{"compound": "I in place of one Ti atom 5.1 Å below the Si/Ti-terminated Ti5Si3(0001) surface", "system": "I relaxes off the site", "method": "rev-vdW-DF2", "remark": "this method missed its lab check on pure metals; a whole plane shifted sideways, so it may depend on the slab's size", "substitution energy (I taken from gaseous HI minus ½ H2, Ti returned to solid Ti) [eV]": 3.28}
{"compound": "clean Mo(110)", "system": "reaction Hf(NMe2)4 → C8H23HfN4* + H* (by C-H scission; Hf(NMe2)4 = tetrakis(dimethylamido)hafnium) at a full inhibitor layer of bis(dimethylamino)dimethylsilane (bound by SiMe2(NMe2)2 → SiC6H17N2* + ½ H2; 2.0 per nm²), cell footprint 1.54 nm², gas pressure set to 10 Pa", "method": "transition-state theory on r²SCAN+rVV10", "remark": "not checked against measurements; a product has no bond to the surface, and might desorb; an unconfirmed saddle; assumes that the H is carried off; the inhibitors move aside, over an unknown barrier; with estimated vibrations", "log10 of the net rate per site in s⁻¹, ignoring competing reactions (150 °C)": -16.5, "log10 of the net rate per site in s⁻¹, ignoring competing reactions (250 °C)": -14.5, "log10 of the net rate per site in s⁻¹, ignoring competing reactions (350 °C)": -13.2}
{"compound": "third intermediate in the aqueous cleavage of the Si-O bond of SiF3-OB(OH)2 (a cluster model of borosilicate glass) by water (helped by H3PO4)", "system": "3 further explicit waters, etchant at 1 mol/L, associative path; at this point: adduct", "method": "B3LYP-D4/C-PCM", "Si-O distance (bond to the leaving group) [Å]": 1.954}
{"compound": "InGaZnO4 quenched into the amorphous state at 3 K ps⁻¹", "system": "Zn atom (bonded to 4 O; 3.62 Å from the defect) at an O vacancy (charge 0; the missing O was bonded to 2 Ga and 1 Zn; nearest metals Zn at 1.4 Å, Ga at 1.6 Å, Ga at 2.6 Å, Ga at 3.2 Å and Zn at 3.5 Å)", "method": "r²SCAN", "remark": "not checked against measurements; a learned potential made the glass; with the core hole its sign may differ", "initial-state Zn 1s binding-energy shift (relative to its element's mean in the defect-free film) [eV]": -0.26, "initial-state Zn 1s binding-energy shift (relative to the same atom without the defect) [eV]": -0.10}
{"compound": "bare Si(001)-2×1", "system": "band of the C-Si stretch of SiH bonded to C and two Cl (mixed with the skeletal bend at C bonded to four Si; one mode per cell) at the reacting site after the step SiH2Cl2(g) → SiHCl2* + H* (at the two atoms of one dimer (bare Si and bare C)), in-plane cell area of 2.4 nm²", "method": "r²SCAN+rVV10", "remark": "the product may have lower forms", "harmonic wavenumber [cm-1]": 820, "harmonic wavenumber with D in place of H [cm-1]": 808}
{"compound": "the reaction WOCl4(g) + 5 SiH4(g) → WSi2(s) + 2 SiCl2(g) + SiO(g) + 10 H2(g)", "method": "r²SCAN+rVV10//rev-vdW-DF2", "remark": "this method missed its lab check, putting depositions too far uphill", "electronic reaction energy [eV]": 1.78, "reaction free energy with each gas at 1 bar (200 °C) [eV]": -2.62, "reaction free energy with each gas at 1 bar (300 °C) [eV]": -3.44, "reaction free energy with each gas at 1 bar (400 °C) [eV]": -4.29}
{"compound": "gas-phase ion-pair formation e⁻ + SiH2(SMe) → SiH2⁺ + SMe⁻ + e⁻", "method": "CCSD(T)//ωB97X-D3(BJ)", "remark": "not checked against measurements", "thermochemical threshold energy at 0 K [eV]": 9.98}
{"compound": "4H-silicon carbide", "space_group": "P63mc", "system": "zinc substitutional on silicon, 4H crystal, h site of the Si sublattice, uncharged defects, spin 2S = 2, n_def = 1×10²⁰ cm⁻³, mean over all directions", "method": "HSE06 (partly with r²SCAN force constants) + T-matrix and Boltzmann transport", "remark": "the same calculation in r2SCAN missed its lab check; leaves out scattering by the defect's spin or reorientation; rough, as its electronic state depends on the k-points", "lattice thermal conductivity at 300 K (with only the defect's mass change) [W/(m K)]": 265, "lattice thermal conductivity at 300 K (with only the defect's force-constant change) [W/(m K)]": 208}